Computed values

- silicon (001) (clean, 2x1 reconstruction), band of the wag of BH2 bonded to Si (one mode per cell) at the reacting site after the step BH3(g) → BH2* + H* (at the two atoms of one dimer (bare Si and bare Si)), 2.4 nm² supercell: r2SCAN+rVV10 (remark: the product may have lower forms) harmonic wavenumber 859 cm-1, harmonic wavenumber with D in place of H 666 cm-1
- beta-trisilicon tetranitride, boron at the silicon position, charge 0, Cs symmetry, local vibrational mode: the 2nd highest of 2, in a phonon gap: HSE06 at r2SCAN's lattice (remark: its lab check passed, but had no case like this) harmonic wavenumber (84-site cell, one k-point) 846 cm-1
- α-cristobalite SiO2(101) with a single-silanol density of 4.9 nm⁻², gain peak (mostly the O-H stretch of hydrogen-bonded OH bonded to Si; the higher in wavenumber of 2 such) in the infrared difference spectrum (after less before, reacting groups only, field normal to the surface, 20 cm-1 line width) of the step O-H* + Mo(NtBu)2(NMe2)2 → O-Mo(NtBu)2(NMe2)* + HNMe2, 1.6 nm² supercell: r2SCAN+rVV10 (remark: such values missed their lab check in r2SCAN+rVV10; the product may have lower forms) harmonic wavenumber 3608 cm-1
- zinc-blende Si0.5Ge0.5, complex formed by hydrogen at an interstitial site and phosphorus at the germanium position, an ordered alloy, charge 0, C3v symmetry, local vibrational mode: the 2nd highest of 4, a bend or wag of H across its bond to Si, 2-fold degenerate: PBEsol at r2SCAN's lattice harmonic wavenumber (64-site cell, one k-point) 723 cm-1
- monoclinic hafnium dioxide (P2_1/c), complex formed by nitrogen at an interstitial site and tin at the hafnium position, charge +3, C1 symmetry, local vibrational mode: the 2nd highest of 2: HSE06 at r2SCAN's lattice (remark: its lab check passed, but had no case like this; the structure may be metastable in r2SCAN; may lie within the host's longitudinal optical band) harmonic wavenumber (96-site cell, one k-point) 974 cm-1
- 4H-carborundum, complex formed by oxygen at an interstitial site and magnesium at the silicon position, 4H polytype, charge -2, C1 symmetry, local vibrational mode: the 2nd highest of 2 found about its light atoms, mostly of atoms other than the defect's O: DFT (r2SCAN) harmonic wavenumber 1099 cm-1, harmonic wavenumber (¹⁸O in place of ¹⁶O at the defect's O) 1095 cm-1, harmonic wavenumber (¹³C in place of ¹²C at a C 1.41 Å from the defect's O) 1067 cm-1
- bare Ru(0001), band of the umbrella of CH3 bonded to Ru and Si (2 modes per cell) at the reacting site before the step Cl* + SiMe3* → SiMe3Cl (earlier: SiMe3Cl dissociates at its bond to Cl), 1.0 nm² cell: r2SCAN+rVV10 (remark: such values missed their lab check in r2SCAN+rVV10) harmonic wavenumber (intensity-weighted mean) 1306 cm-1, harmonic wavenumber with D in place of H 992 cm-1
- alpha-aluminium oxide, complex formed by hydrogen at an interstitial site and fluorine at the oxygen position, charge 0, C1 symmetry, local vibrational mode: the 2nd highest of 3: HSE06 at r2SCAN's lattice harmonic wavenumber (80-site cell, one k-point) 1360 cm-1
- ordered Hf0.5Zr0.5O2 (Pc), complex formed by strontium at the hafnium position and carbon at the oxygen position, polar orthorhombic phase, Hf and Zr in alternate (001) planes, charge +4, at a 3-fold site of O, C1 symmetry, local vibrational mode: the 3rd highest of 5, mostly of atoms other than the defect's C: DFT (r2SCAN) (remark: its lab check passed, but had no case like this; the structure changed as it relaxed) harmonic wavenumber 1117 cm-1
- clean Si0.75Ge0.25(001)-2×1, band of the Si-Si stretch of SiH bonded to two Cl and Si (mixed with the motion of the slab's own bonds; symmetric Si-Cl stretch of Cl bonded to Si; one mode per cell) at the reacting site after the step SiH2Cl2(g) → SiHCl2* + H* (at the two atoms of one dimer (bare Si and bare Si)), 2.4 nm² supercell: r2SCAN+rVV10 (remark: the product may have lower forms) harmonic wavenumber 448 cm-1
- gaseous COBr⁻, singlet, in loosely held pieces, anion of: bromooxocarbon: ωB97X-D3(BJ) harmonic wavenumber (mode 1 of 3 in ascending order) 71 cm-1, harmonic wavenumber (mode 2 of 3 in ascending order) 153 cm-1, harmonic wavenumber (mode 3 of 3 in ascending order) 2201 cm-1
- monoclinic gallia, complex formed by hydrogen at an interstitial site and an oxygen monovacancy, charge +1, at a 3-fold site of O, Cs symmetry, local vibrational mode: the only one, mainly a stretch of Ga-H: RPBE at r2SCAN's lattice (remark: the H fills the vacancy) harmonic wavenumber 1622 cm-1
- gaseous WO2H, name: hydridodioxotungsten: ωB97X-D3(BJ) harmonic wavenumber (mode 1 of 6 in ascending order) 331 cm-1, harmonic wavenumber (mode 2 of 6 in ascending order) 464 cm-1, harmonic wavenumber (mode 3 of 6 in ascending order) 677 cm-1, harmonic wavenumber (mode 4 of 6 in ascending order) 1028 cm-1, harmonic wavenumber (mode 5 of 6 in ascending order) 1083 cm-1, harmonic wavenumber (mode 6 of 6 in ascending order) 1998 cm-1
- Ge(100)-2×1 saturated with one OH and one H per dimer (OH groups aligned on one side of the row), band of the Mo-O stretch of O bonded to Ge and Mo (mixed with the Ge-O stretch of O bonded to Ge and Mo; one mode per cell) at the reacting site after the step O-H* + MoO2Cl2 → O-MoO2Cl* + HCl, 1.3 nm² supercell: DFT (PBEsol) (remark: the product may have lower forms) harmonic wavenumber 750 cm-1
- gaseous GaHCl2⁺, doublet, cation of: dichlorohydridogallium: ωB97X-D3(BJ) harmonic wavenumber (mode 1 of 6 in ascending order) 207 cm-1, harmonic wavenumber (mode 2 of 6 in ascending order) 269 cm-1, harmonic wavenumber (mode 3 of 6 in ascending order) 441 cm-1, harmonic wavenumber (mode 4 of 6 in ascending order) 448 cm-1, harmonic wavenumber (mode 5 of 6 in ascending order) 487 cm-1, harmonic wavenumber (mode 6 of 6 in ascending order) 2194 cm-1
- 2H-tungsten disulphide (P6_3/mmc), complex formed by hydrogen at an interstitial site and carbon at the sulfur position, 2H polytype, at the measured lattice, charge -1, C3v symmetry, local vibrational mode: the 3rd highest of 4: hybrid DFT (HSE06) harmonic wavenumber 664 cm-1